Calculations on AuNi4Sc (F-43m, cubic) with HSE yield a computed band gap of 0.00 eV. With optB88-vdW, we obtain for Mo2VS3Se3 (P3m1, trigonal) a computed band gap of 0.00 eV. Calculations on In3Al3P5Bi (P3m1) with optB86b-vdW yield a computed band gap of 0.00 eV. Calculations on Ni2Co2Ru (C2/m, monoclinic) with HSEsol yield a computed band gap of 0.00 eV. With HSE, we obtain for Co3Ni5 (P2/m) (remark: doubtful: the cell isn't fully relaxed) a computed band gap of 0.00 eV. With B3LYP, we obtain for LaBaI5 (C2/c, monoclinic) a computed band gap of 3.68 eV. With HSE, we obtain for ZnPbTe2 (P-4m2, tetragonal) a computed band gap of 0.72 eV. Calculations on AgTi2 (I4/mmm, tetragonal) (-1.5% uniaxial strain parallel to [001]) with AM05 yield a computed band gap of 0.00 eV. With HSE, we obtain for Ba2FeO3 (Immm) (remark: doubtful) a computed band gap of 1.20 eV. With r²SCAN, we obtain for ZrSc3O (Pm-3m, cubic) (same cell size and shape as Y3ZrO) a computed band gap of 0.00 eV. Calculations on Sr2ZnO3 (Pnma) (+1% biaxial strain in the (100) plane) with GGA-PBEsol yield a computed band gap of 2.62 eV. With B1WC, we obtain for Pt2TiZrSi2 (P-4m2, tetragonal) (-2.4% biaxial strain parallel to (100), zero out-of-plane strain) a computed band gap of 1.88 eV. With GGA-PBEsol, we obtain for Hg3BeS4 (P-43m, cubic) a computed band gap of 0.39 eV. With optB86b-vdW, we obtain for Bi3AsSe6 (R3m, rhombohedral) (-1% isotropic strain within the (0001) plane) a computed band gap of 0.26 eV. Calculations on AlIn4AsSb4 (R3m, rhombohedral) with HSE yield a computed band gap of 0.17 eV. Calculations on Cu2SnCl6 (R3) (-3% biaxial strain in the (0001) plane) with RS-DDH yield a computed band gap of 2.63 eV. Calculations on InY2Ge (Amm2, orthorhombic) with mBEEF yield a computed band gap of 0.00 eV. Calculations on K2CsOCl (P4/mbm, tetragonal) with DSH yield a computed band gap of 3.97 eV. Calculations on AgRbS (P4/nmm, tetragonal) with TASK yield a computed band gap of 2.27 eV. Calculations on thortveitite-type Sc2Si2O7 (P = 6 GPa) with DD-RSH-CAM yield a computed band gap of 8.81 eV. With vdW-DF2, we obtain for GaZnAu2Pb (P3m1, trigonal) (remark: doubtful: it relaxed to a cell whose proportions differ from the given one's by over 8%) a computed band gap of 0.00 eV. Calculations on Zr3GeO8 (I-42m) with DD-r²SCANH yield a computed band gap of 6.48 eV. With HSE, we obtain for MgLa2TiO6 (C2/m) a computed band gap of 5.03 eV. With CAM-B3LYP, we obtain for SnPbSSe (R3m, rhombohedral) (P = 1 GPa) (remark: doubtful: it relaxed to a cell whose proportions differ from the given one's by over 8%) a computed band gap of 2.94 eV.